| compound | system | functional | remark | reaction energy for the conversion step [eV] |
|---|---|---|---|---|
| pristine rutile TiO₂(110) | reaction Ti* + WCl6(g) → [1 W in Ti's place, with 2 Cl adsorbed]* + TiCl4(g) at a top Ti atom (originally bonded to 5 O), cell area 1.15 nm² | HSE06-D3(BJ)//r²SCAN+rVV10 | not checked against measurements; sensitive to the slab's thickness | -1.37 |